| formula | symmetry | functional | result |
|---|---|---|---|
| ZnSiN2 | R3m | GGA-PBE | second-order elastic constant C13 80.70 GPa; second-order elastic constant C33 341.0 GPa; second-order elastic constant C44 74.94 GPa |
| Al4Se3S | P3m1 | PBE+D3(BJ) | second-order elastic constant C13 9.66 GPa; second-order elastic constant C33 37.40 GPa; second-order elastic constant C44 8.57 GPa |
| TiHfPb2O6 | P4mm | r²SCAN+rVV10 | second-order elastic constant C13 93.08 GPa; second-order elastic constant C33 149.6 GPa; second-order elastic constant C44 39.68 GPa; ν (Hill average) 0.313; vL (polycrystal) 4.793 km s⁻¹; transverse elastic wave velocity in the polycrystal 2.502 km s⁻¹ |
| NaKSe | P4/nmm | GGA-PBEsol | second-order elastic constant C13 12.57 GPa; second-order elastic constant C33 37.87 GPa; second-order elastic constant C44 9.96 GPa; ν (Hill average) 0.277; vL (polycrystal) 3.737 km s⁻¹; transverse elastic wave velocity in the polycrystal 2.075 km s⁻¹ |
| ZnMgSe2 | P3m1 | GGA-PBEsol | second-order elastic constant C13 36.32 GPa; second-order elastic constant C33 98.20 GPa; second-order elastic constant C44 14.92 GPa; ν (Hill average) 0.344; vL (polycrystal) 4.361 km s⁻¹; transverse elastic wave velocity in the polycrystal 2.128 km s⁻¹ |
| CdGaAlSe4 | I-4 | DFT-LDA | second-order elastic constant C13 35.08 GPa; second-order elastic constant C33 61.77 GPa; second-order elastic constant C44 33.46 GPa; ν (Hill average) 0.270; vL (polycrystal) 3.745 km s⁻¹; transverse elastic wave velocity in the polycrystal 2.103 km s⁻¹ |
| SnGe | P-3m1 | r²SCAN | second-order elastic constant C13 27.87 GPa; second-order elastic constant C33 116.2 GPa; second-order elastic constant C44 25.33 GPa; ν (Hill average) 0.279; theoretical Vickers hardness (Hv, empirical model) 3.993 GPa; vL (polycrystal) 3.969 km s⁻¹ |
| TaRe2 | I4/mmm | GGA-PBEsol | second-order elastic constant C13 239.8 GPa; second-order elastic constant C33 511.8 GPa; second-order elastic constant C44 152.2 GPa; ν (Hill average) 0.310; vL (polycrystal) 5.157 km s⁻¹; transverse elastic wave velocity in the polycrystal 2.708 km s⁻¹ |